crystal; space group; system; method; work function [eV]
FeGaAl(011) surface; Pmmm, #47; top layer GaAl, then Fe; r2SCAN; 4.0
full-Heusler Co2FeGa(100) surface; -; top layer half a plane of FeGa, then 2 Co; r2SCAN; 4.2
TiCuIn(001) surface; Cmcm, #63; top layer TiCuIn, then TiCuIn; r2SCAN; 4.2
NaZr2AsTe2(10-11) surface; R-3m, #166; top layer Te, then Na, Zr and As; r²SCAN+rVV10; 3.5